DFT results

With r²SCAN, we obtain for orthorhombic Sm2Ta3O8S2 in Pbam (remark: 4f moments left out) a net magnetization of 0.00 μB per atom. With r²SCAN, we obtain for Ti6Ga2C in P4/mmm a net magnetization of 0.00 μB per atom. Calculations on Rb4OBr2 in I4/mmm with r2SCAN+rVV10 yield a net magnetization of 0.00 μB per atom. With r²SCAN, we obtain for monoclinic Sr4Zr4O11 in Pm a net magnetization of 0.00 μB per atom. With r²SCAN, we obtain for rhombohedral Nb2Cr2C3 in R-3m a net magnetization of 0.00 μB per atom. Calculations on Rb4Au6Se3S2 in P31m with r2SCAN+rVV10 yield a net magnetization of 0.00 μB per atom. With r2SCAN+rVV10, we obtain for Ac4AsTe3 in Cmmm a net magnetization of 0.00 μB per atom. With HSEsol, we obtain for Ir7MoN16 in P1 a net magnetization of 0.00 μB per atom. Calculations on rhombohedral ordered GeTe0.25Se0.75 in R3m with r2SCAN+rVV10 yield a net magnetization of 0.00 μB per atom. With r²SCAN, we obtain for orthorhombic Fe5Ir in Cmmm a net magnetization of 2.45 μB per atom. Calculations on monoclinic Zn3Ta2O8 in C2/c with HSE yield a net magnetization of 0.00 μB per atom. With r2SCAN+rVV10, we obtain for tetragonal InSn2Sb in I-42d a net magnetization of 0.00 μB per atom. With r2SCAN+U, we obtain for weberite Na2NiCrF7 (remark: the magnetic order is undecided) a net magnetization of 0.09 μB per atom. With r2SCAN+rVV10, we obtain for tetragonal cadmium telluromolybdate in P-421m a net magnetization of 0.00 μB per atom. Calculations on orthorhombic Y4ZnTe3 in Cmmm with r2SCAN+rVV10 yield a net magnetization of 0.00 μB per atom. With r²SCAN, we obtain for cubic Mn7InN2 in Fm-3m (remark: the magnetic order is undecided) a net magnetization of 0.00 μB per atom.